Simulation summary

formula, space group, system, theory, remark, total gallium spin population [electrons], total hafnium spin population [electrons], total indium spin population [electrons], total oxygen spin population [electrons], total zinc spin population [electrons]
GaInO₄Zn, P2/m, "complex formed by hafnium replacing indium and the zinc vacancy, ordered rows of Ga and Zn, 0 charge state, total spin 1/2, at the In site 6-fold coordinated by O (average 2.19 Å), near-C1 symmetry", DD-PBE0 on HSE06 geometries, this charge is never the stable one, -0.01, 0.00, 0.00, 1.01, 0.01